Simulation summary

We ran DD-PBE0 on HSE06 geometries on Fe on Ga's site next to a vacancy of N in wurtzite GaN (P63mc) (charge +2, spin 2, about Cs symmetry, nucleus: Ga with 4 N at 1.94 to 1.97 Å, 3.03 Å from the atom with the most spin, mean of 2 alike) and found that its quadrupole coupling eQVzz/h of ⁶⁹Ga is 6.27 MHz and its net spin on the atom (in its Voronoi cell) is 0.007 electrons.